{"compound": "PtCu3", "space_group": "Pm-3m, #221", "system": "(111) superlattice intrinsic stacking fault, with a shift of 1/3[-1-12]", "method": "RPBE on r2SCAN geometries", "remark": "the same calculation in r2SCAN missed its lab check", "planar fault energy [mJ/m²]": 34.1}
{"compound": "CdSe", "space_group": "P63mc, #186", "system": "four-layer cubic inclusion on (0001), both faces together", "method": "r2SCAN meta-GGA", "remark": "not checked against measurements", "planar fault energy [mJ/m²]": 2.6, "unrelaxed fault energy [mJ/m²]": 2.7}
{"compound": "InAs", "space_group": "F-43m, #216", "system": "antiphase boundary with (110) as its boundary plane, after sliding sideways from the ideal structure, under 3% tensile strain along the plane's normal, counting the work against that constant stress", "method": "r2SCAN meta-GGA", "remark": "not checked against measurements", "planar fault energy [mJ/m²]": 426}
{"compound": "GaAs", "space_group": "F-43m, #216", "system": "(111) extrinsic stacking fault", "method": "PBEsol on r2SCAN geometries", "remark": "not checked against measurements", "planar fault energy [mJ/m²]": 46.2}
{"compound": "GaN", "space_group": "P63mc, #186", "system": "intrinsic I1 fault on the (0001) plane, with 10×10²⁰ free electrons per cm³", "method": "r2SCAN meta-GGA", "remark": "not checked against measurements", "planar fault energy [mJ/m²]": 16.9}
{"compound": "Si", "space_group": "Fd-3m, #227", "system": "(111) ISF, under 3% tensile strain along the plane's normal, counting the work against that constant stress", "method": "r2SCAN meta-GGA", "remark": "not checked against measurements", "planar fault energy [mJ/m²]": 33.6}
{"compound": "TiAl", "space_group": "P4/mmm", "system": "coherent twin boundary on (111)", "method": "r2SCAN meta-GGA", "remark": "not checked against measurements; a lower, probably false magnetic state was set aside", "planar fault energy [mJ/m²]": 89.4}
{"compound": "ZnS", "space_group": "P63mc, #186", "system": "(0001) extrinsic stacking fault", "method": "PBEsol on r2SCAN geometries", "remark": "not checked against measurements", "planar fault energy [mJ/m²]": -20.6}
{"compound": "Os", "space_group": "P63/mmc, #194", "system": "four-layer cubic inclusion on (0001), both faces together", "method": "RPBE on r2SCAN geometries", "remark": "not checked against measurements", "planar fault energy [mJ/m²]": 1455}
{"compound": "ZnSe", "space_group": "F-43m, #216", "system": "coherent (111) twin boundary, a rotation twin, under 3% tensile strain along the plane's normal, counting the work against that constant stress", "method": "HSE06 on r2SCAN geometries", "remark": "not checked against measurements", "planar fault energy [mJ/m²]": 4.2}
{"compound": "Rh", "space_group": "Fm-3m", "system": "twin lamella three spacings thick on (111), both faces together", "method": "r2SCAN meta-GGA", "remark": "not checked against measurements", "planar fault energy [mJ/m²]": 232, "unrelaxed fault energy [mJ/m²]": 238}
{"compound": "SiC", "space_group": "P63mc", "system": "inversion domain boundary of the type IDB* on (11-20)", "method": "PBEsol on r2SCAN geometries", "remark": "not checked against measurements", "planar fault energy [mJ/m²]": 545}